Simulation summary

Li2MnSn [F-43m] was studied in r²SCAN, where its largest site-resolved magnetic moment equals 4.16 μB, its μ0M equals 0.00 T and its ferromagnetic stabilization energy relative to the lowest competing magnetic order equals -28 meV per magnetic atom.